{"formula": "KPO3NH3", "sg": "P21/c", "case": "(010) surface, ending in 3 O over PH3, from the bulk band edges", "xc": "r2SCAN meta-GGA", "ionization potential [eV]": 6.9}